bare (100)-oriented Si surface reconstructed into a p(2×2) pattern of tilted dimers, reaction SiH4 → SiH3* + H*, slab cell with a surface area of 1.18 nm² by HSE06-D3(BJ)//r2SCAN+rVV10 (remark: r2SCAN+rVV10 missed its lab check on barriers; a lower path may exist) -> activation barrier relative to the adsorbed state 0.32 eV, E_TS − E(separated reactants) -0.25 eV
clean TiN(100) surface, reaction C2H3O2* + H2O → AcOH + OH* at a full inhibitor layer of acetic acid (bound by AcOH → C2H3O2* + ½ H2; 5.6 per nm²), slab cell with a surface area of 1.78 nm² by optB88-vdW//r2SCAN+rVV10 (remark: r2SCAN+rVV10 missed its lab check on layers' densities and losses; a higher saddle may lie on the way; the saddle may be that of another motion; the top comes before the co-reactant splits) -> activation barrier relative to the adsorbed state 1.34 eV, E_TS − E(separated reactants) 0.64 eV
amorphous Si3N4 with 4.3 NH2 and 4.3 NH per 100 Å² of surface, reaction [CHO2]* + Ru(EtCp)2 → EtCp* + [CHO2]Ru(EtCp) (Ru(EtCp)2 = bis(ethylcyclopentadienyl)ruthenium) at a full inhibitor layer of HCOOH (bound by HCOOH + NH2* → CHO2* + NH3; 4.3 per nm²), less one molecule per cell,, slab cell with a surface area of 1.16 nm² by HSE06-D3(BJ)//r2SCAN+rVV10 (remark: not checked against measurements; a higher saddle may lie on the way; crowded by its periodic images; from a constrained structure, not a true saddle; its edge-sharing tetrahedra may be unusually reactive; one patch of a glass that a learned potential made; the slab has a lower form) -> activation barrier relative to the adsorbed state 4.45 eV
methylated a-SiO2 representing SiOCH, with surface densities of 2.8 nm⁻² for Si-CH3 and 1.4 nm⁻² for OH, reaction EtSH → SEt* + H* (by S-H scission, opening one of the surface's Si-O bonds; EtSH = ethanethiol), slab cell with a surface area of 1.45 nm² by rev-vdW-DF2//r2SCAN+rVV10 (remark: r2SCAN+rVV10 missed its lab check on barriers; one patch of a glass that a learned potential made; the slab may have a lower form) -> activation barrier relative to the adsorbed state 1.52 eV, E_TS − E(separated reactants) 0.91 eV
H/Ge(001)-(2×1), H-covered everywhere but the reaction site, reaction Cl* + H* → HCl(g) (recombinative desorption) with one atom from each of two neighbouring top atoms that aren't dimerised (GeH-Cl and GeH-H), lateral cell area of 2.56 nm² by HSE06-D3(BJ)//r2SCAN+rVV10 with a ωB97M-V cluster correction (remark: r2SCAN+rVV10 missed its lab check on barriers; a lower path may exist) -> ΔE‡ 2.27 eV, energy barrier of the reverse surface reaction, from adsorbed products 1.83 eV
clean (001) surface of silicon with 2×1 periodicity, reaction C2H2(g) → C2H2* (addition to dangling bonds; one C atom bonds to each site) at the two atoms of one dimer (bare Ge and bare Ge), lateral cell area of 2.36 nm² by HSE06-D3(BJ)//r2SCAN+rVV10 (remark: r2SCAN+rVV10 missed its lab check on barriers) -> E_a from the adsorbed state 0.32 eV, saddle-point energy relative to the separated reactants -0.34 eV, ΔE‡_rev 1.70 eV
clean W(110) surface, reaction MoO2(acac)2 → MoO(acac)2* + O* (MoO2(acac)2 = bis(acetylacetonato)dioxomolybdenum), slab cell with a surface area of 1.48 nm² by rev-vdW-DF2//r2SCAN+rVV10 (remark: r2SCAN+rVV10 missed its lab check on barriers; a higher saddle may lie on the way; other bonds change too; the adsorbed molecule has a nearly broken bond; the saddle may be that of another motion) -> activation barrier relative to the adsorbed state -0.18 eV
Na2Si2O5 with an amorphous structure, reaction Si-O + H2O → Si-OH + H-O of one molecule with one Si-O bond, for one 1.58 Å bond taken as typical, with O (coordinated to 1 Si and 3 Na, at 92°, 108° and 132° to the bond) displaced from the attacked Si (4-fold coordinated by O) by r2SCAN+rVV10 (remark: barely checked against measurements; a learned potential made the glass; other bonds change too; probably about 0.2 eV too low, to judge by coupled cluster on molecules; the search is unsure in glasses with a metal; includes the molecule's move from another atom, where it may react more easily; the attacked bond doesn't fully break) -> activation energy relative to the molecule's lowest-energy state next to the bond 0.87 eV
hydroxylated m-ZrO2(-111) surface (4.5 bridging OH/nm²), reaction Mo(NMe2)4 → Mo(NMe2)3* + NMe2* (with further changes of bonds; Mo(NMe2)4 = tetrakis(dimethylamido)molybdenum), slab cell with a surface area of 1.33 nm² by HSE06-D3(BJ)//r2SCAN+rVV10 (remark: r2SCAN+rVV10 missed its lab check on barriers; a lower path may exist; includes a rearrangement of the surface; its electronic state is in doubt) -> activation barrier relative to the adsorbed state 1.40 eV
a-HfO2 with 6.7 F/nm², etch step *HfF5 + HCl(g) → *HfF5-Cl + H (on 1 O) (HCl splitting its H-Cl bond), at a site where one Hf atom starts bonded to F at 1.89, F at 2.06, F at 2.09, F at 2.15, F at 2.16, O at 1.96 Å, 1.19 nm² cell by rev-vdW-DF2//r2SCAN+rVV10 (remark: not checked against measurements; one patch of a glass that a learned potential made; one site of one small amorphous model; the surface is metastable, as it has a lower form) -> E_a from the adsorbed state 0.32 eV, transition-state energy vs. reactants at infinite separation 0.01 eV, activation barrier in the reverse direction 0.20 eV, E_a,overall (largest rise from any state to a later one) 0.32 eV
bare Co(0001), reaction CoCp2 → C10H9Co* + H* (by C-H scission; CoCp2 = bis(cyclopentadienyl)cobalt) at a full inhibitor layer of aniline (bound by aniline → C6H6N* + ½ H2; 2.0 per nm²), 1.47 nm² cell by rev-vdW-DF2//r2SCAN+rVV10 (remark: not checked against measurements; an unconfirmed saddle; its electronic state is in doubt; the inhibitors move aside, over an unknown barrier) -> activation barrier relative to the adsorbed state 0.94 eV
MgSiO3 with an amorphous structure, reaction Mg-O + HF → Mg-F + H-O of one molecule with one Mg-O bond, at one 2.02 Å bond picked for a low product, with the attacked Mg bonded to 5 O, and the leaving O to 1 Si and 2 Mg at angles of 91° and 137° to the bond by rev-vdW-DF2 on r2SCAN+rVV10 geometries (remark: barely checked against measurements; a learned potential made the glass; other bonds change too; probably about 0.2 eV too low, to judge by coupled cluster on molecules; the search is unsure in glasses with a metal; a higher saddle may lie on the way) -> activation energy relative to the molecule's lowest-energy state next to the bond 0.95 eV